First-principles data

CdMgO6Sn2 in Cm, under uniaxial strain of -1% in the [100] direction / GGA-PBE (remark: doubtful) / hole effective mass (harmonic mean over directions): 5.005 m0
O8SiZr3 in C2/m / GGA-PBEsol / hole effective mass (harmonic mean over directions): 2.584 m0
perovskite F3NaZn, -3% biaxial strain parallel to (001) / GGA-PBEsol (remark: doubtful) / hole effective mass (harmonic mean over directions): 1.696 m0
N8Si3Zr3 in R3, under uniaxial strain of +1% in the [0001] direction / GGA-PBE / hole effective mass (harmonic mean over directions): 2.020 m0 / E_strain: 1.101 meV atom⁻¹ / stress along the uniaxial loading direction (positive for tension): 2.978 GPa